Simulation summary

Compound  Case  Theory  Remark  Ionization potential [eV]
Sb2SeTe2  sheet, in-plane strain: -3%, biaxial  PBE+D3  doubtful  5.2
BiSbS3  sheet  PBEsol  -  5.9
Sb2OTe2  sheet  HSE06@PBE  -  5.0
MoO3  sheet  PBE  -  8.5
Tl2O  sheet, in-plane strain: +3%, biaxial  PBE  -  4.6
GeBi2Te4  sheet  PBE  doubtful  4.6
ZnCdCl4  sheet  PBE  -  7.9
MoSe2  sheet, in-plane strain: +1%, biaxial  HSE06@PBE  -  5.5
BiSbSe3  sheet  r2SCAN  doubtful  5.8
Zr3Cl4F2  sheet, -0.75% in-plane uniaxial strain perpendicular to the shortest lattice vector  HSE06@PBE  -  4.1
InI  sheet  HSEsol  -  5.1
GeSSe  sheet, +1.2% in-plane uniaxial strain perpendicular to the shortest lattice vector  PW91  doubtful  5.7
Pt3S3Te2Se  sheet, in-plane strain: +2%, biaxial  HSE06  doubtful  5.5
Hf3S4Se2  sheet, in-plane strain: -0.75%, biaxial  WC  doubtful  5.8
GeSe  sheet  r2SCAN  -  4.3
HgZnBr4  sheet, in-plane strain: +3.6%, biaxial  PBEsol  -  6.9